First-principles data

r2SCAN predicts that Ca6In5 [#71] has a resistivity × MFP, worst axis of 28.9 ×10⁻¹⁶ Ω m².
r2SCAN gives Nb2CrB2 [#127] a L* of 79, a redness (a*) of 0.00, a colour coordinate b* of 3 and a colour coordinate C* (CIELAB) of 3.
r2SCAN gives Ag3Au4In [#139] a formation enthalpy of -0.11 eV/atom.
r2SCAN predicts that CaGe [#63] (remark: metallic, and in good metals electrons carry most of the heat) has a K/G of 1.32, a longitudinal sound velocity of 5.18 km s⁻¹, a transverse acoustic velocity of 3.18 km s⁻¹, an average acoustic velocity of 3.51 km s⁻¹, a T_Debye of 359 K and a κ_min of 0.76 W/(m·K).